Calculated properties

a Zn vacancy with added H near the interface of amorphous Al2O3 on ZnO(11-20) (at a depth of 2.3 Å in the ZnO from interface 1) was studied in r2SCAN meta-GGA (remark: one site in one model; one charge is only metastable; the same calculation in HSE06 missed its lab check), where its (+2/+1) charge transition level above the VBM of ZnO equals -0.28 eV and its (+1/0) charge transition level above the VBM of ZnO equals -0.29 eV.